## FeTlCl5 in No. 2
r2SCAN+U+rVV10 results
electron effective mass along a direction 16° from [011]: 1.8 m_0
electron eff. mass (26° off the (100) normal): 3.3 m_0
electron effective mass along a direction 24° from [110]: 13 m_0